First-principles data

HSE06 hybrid DFT gives NaMoH2F8 in #66 a calculated bandgap energy of 2.31 eV. HSE06 hybrid DFT predicts that Zn4FeSe5 in #8 has a calculated bandgap energy of 2.61 eV. HSE06 hybrid DFT gives AgPuBr5 in #15 a calculated bandgap energy of 1.27 eV. HSE06 hybrid DFT predicts that CeScS3 in #63 has a calculated bandgap energy of 1.14 eV.